Computed values

Q: What does r²SCAN give for Ho2O2S [P-3m1, No. 164] (remark: 4f levels left out)?
A: The hydrostatic pressure coefficient of the energy gap is 17.3 meV/GPa, the calculated volumetric deformation potential of the energy gap is -2.33 eV, the calculated dE_g^dir/d ln V is -3.38 eV and the bulk modulus (K) is 134 GPa.